an unsupported (111) nanosheet comprising 8 cationic layers of orthorhombic Pca21-Hf0.5Zr0.5O2 (polar axis: c, ordering: alternate Hf and Zr planes, cell area: 45 Å², adsorbed per face: 4 H2O/cell, positive-to-negative face transfer: 1 H⁺/cell) was studied in one-shot HSE06 on r2SCAN+rVV10 orbitals and geometries (remark: not checked against measurements; some molecules are loosely bound and turn easily; sensitive to the arrangement of H; the k-mesh can miss a band edge), where its ionisation energy (polarization's positive face) equals 7.07 eV, its ionisation energy (polarization's negative face) equals 5.81 eV, its electron affinity (polarization's positive face) equals 1.70 eV, its electron affinity (polarization's negative face) equals 0.44 eV and its calculated band gap (counting any surface states) equals 5.36 eV. Within one-shot HSE06 on r2SCAN+rVV10 orbitals and geometries, an isolated slab with 6 metal-atom layers built from bulk P21/c HfO2 in the (010) orientation (HF coverage of 2 per 26 Å² on each side) (remark: not checked against measurements; sensitive to the arrangement of H; the k-mesh can miss a band edge) is found to have an ionisation energy (mean of both faces) of 8.38 eV, an electron affinity (mean of both faces) of 2.43 eV and a calculated band gap (counting any surface states) of 5.95 eV. Within one-shot HSE06 on r2SCAN+rVV10 orbitals and geometries, an antipolar Pbca ZrO2 (010) slab in vacuum (6 cation layers) (top and bottom surfaces each with 5 H2O added per 51 Å², Miller indices of the 10.1 × 5.3 × 5.1 Å cell) (remark: this method missed its lab check; some molecules are loosely bound and turn easily; sensitive to the arrangement of H; the k-mesh can miss a band edge) is found to have an ionisation energy (from the bulk band edge, mean of both faces) of 7.38 eV.